Computed values

Within RPBE on r²SCAN geometries, niobium interstitial in amorphous ZrB₂ (starting positions at the largest voids, after relaxation, mean over sites) (remark: not checked against measurements; a learned potential made the glass) is found to have a solution energy (against bulk Nb) of 0.23 eV.